Simulation summary

Compound, Case, Theory, Remark, Result
Σ27 (115)[1-10] symmetric tilt grain boundary in rock-salt TiN, -, r2SCAN + Landauer transport, this method missed its lab check on pure metals' clean boundaries; may not be converged, "area-normalized resistance 2.22 fΩ m²; ⟨R⟩, average electron reflection probability 72.4 %; Landauer conductance per unit area 0.3261 ×10¹⁵ S/m²"
the aqueous cleavage of the Si-O bond of Si(OH)2F-OSiH3 (a cluster model of SiO2) by HF with HCl, "3 further explicit waters, etchant at 1 mol/L, its parts already together, associative path", DLPNO-CCSD(T)/CBS//B3LYP-D4 plus ωB97M-V/SMD solvation, this method missed its lab check; the change with temperature is unreliable, log10 of the pseudo-first-order Eyring rate constant per bond in s⁻¹ at 80 °C and 1 mol/L preassociated etchant 4.0